DFT results

## Ag at the Σ9 (221)[1-10] symmetric tilt grain boundary in bcc Mo, substituting for Mo, 1.12 solute atoms per nm²
LAK + Landauer transport results
remark: the same calculation in r2SCAN missed its lab check on pure metals' clean boundaries; may not be converged
specific resistance added to the clean boundary's: 0.002 fΩ m²
specific resistance: 0.946 fΩ m²
mean electron reflection probability: 52.1 %
Landauer conductance per area: 0.5512 ×10¹⁵ S/m²